| compound | space group | system | experiment | method | remark | result |
|---|---|---|---|---|---|---|
| 15R-silicon carbide | R3m | substitutional manganese on the silicon site (MnSi) (site 2 of 5), sublattice concentration 1/20 | undoped SiC (15R, R3m): band gap 3.05 eV (indirect, exciton gap) | HISS | doubtful | calculated widest gap in the density of states around E_F 0.587 eV |
| Ca3Pd | Pnma | (010) surface, 9.6 Å film | - | r2SCAN meta-GGA | - | γ_surf 0.5 J/m² |